Calculated properties

Fe5NiAl6(010) in Cmmm, orthorhombic, 12.1 Å slab / MS-PBEl (remark: doubtful) / work function 4.6 eV
HfTi2Sb in Cmcm, (001) surface, 7.8 Å film / r²SCAN+SOC / work function 4.0 eV
CrPt5(010) in Cmmm, orthorhombic, 11.7 Å slab / DFT (PBEsol) / work function 5.5 eV
WRu2Ga in P4/mmm, (110) surface, 6.3 Å film / r²SCAN+SOC / work function 4.8 eV
Ag3Cd2BiO6(010) in C2/m, monoclinic, 10.1 Å slab / WC (remark: doubtful) / work function 5.2 eV
Mg4RhAu2Ag(11-20) in R-3m, rhombohedral, 6.8 Å slab / optPBE-vdW / work function 4.3 eV
Zr3Ir2AuAl3(10-10) in P-62m, hexagonal, 18.9 Å slab / DFT (PBEsol) / work function 4.0 eV
Zr4AuIn3(110) in P4/mmm, tetragonal, 4.4 Å slab / r2SCAN meta-GGA / work function 4.0 eV
NiIn2 in Fddd, (010) surface, 9.4 Å film / r²SCAN+rVV10 / work function 4.2 eV
CuGeSiP3, (010) slab, approximately 8 Å thick, indexed in the ordered unit cell, with Sb on the outermost P sites / r2SCAN meta-GGA / work function 4.9 eV
Ir2O2F3, (001) slab, approximately 11 Å thick, indexed in the ordered unit cell, with Cl on the outermost F sites / GAM (remark: doubtful) / work function 6.3 eV
Zr2PdH2(100) in I4/mmm, tetragonal, 4.7 Å slab / r²SCAN+D3(BJ)-ATM / work function 4.0 eV